Simulation summary

| Formula | Space group | Case | Theory | Remark | Result |
|---|---|---|---|---|---|
| Pb₃Se₂Te | P3̄m1, trigonal | - | HSE | - | calculated widest DOS gap near the Fermi level EF 0.949 eV; calculated highest occupied to lowest unoccupied eigenvalue gap 0.949 eV |
| Ca2CoTeO6 | P21/c | In substituting for Ca, 1 in 8 | HSE | doubtful: it includes the strain energy of another functional's geometry | substitution energy E_sub 5.75 eV |
| Nb₃AlC | Cmcm, orthorhombic | neutral Al-on-Nb antisite defect (Al_Nb) (15-fold site), 30-atom simulation cell, with respect to the elemental phases | r²SCAN | - | formation energy E_f 1.38 eV |
| TaWS₂Se₂ | Cm, monoclinic | sheet, layer count 1 | TM | doubtful: it includes the strain energy of another functional's geometry | heat of formation -0.83 eV atom⁻¹ |
| Cd₇HgSe₇Te | Cm, monoclinic | neutral vacancy on the Se sublattice (V_Se) (site 6 of 7), 32-site supercell | HSE | - | calculated widest DOS gap near the Fermi level EF 1.435 eV; calculated highest occupied to lowest unoccupied eigenvalue gap 1.435 eV |
| Zr₂TiO₆ | P4₂/mnm, tetragonal | (100) face, film thickness 7.1 Å | r²SCAN | - | ionisation energy 7.78 eV |
| La₁₀ZnAgPb₆ | P3̄1m, trigonal | - | HISS | - | calculated band gap 0.00 eV |
| MgI2 | P3m1 | sheet, 1 layer | GAM | - | calculated band gap 3.68 eV |
| Ni₃Sn₂Sb | Cmcm, orthorhombic | (110) face, film thickness 17.7 Å | GGA-PBEsol | - | DOS near EF (about ±0.2 eV) 0.565 states/eV per atom |
| MgYPt4Al2 | R-3m | - | r²SCAN | - | DOS near EF (about ±0.2 eV) 0.400 states/eV per atom |
| CuAuSn | F4̄3m, cubic | (110) face, film thickness 8.6 Å | r²SCAN+SOC | doubtful | DOS near EF (about ±0.2 eV) 0.343 states/eV per atom |
| AuCu₂GaTe₄ | I4̄2m, tetragonal | Cd atom occupying a Ga lattice site (Cd_Ga), 1 out of 4 | r²SCAN+SOC | doubtful: it includes the strain energy of another functional's geometry | substitution energy E_sub 0.46 eV |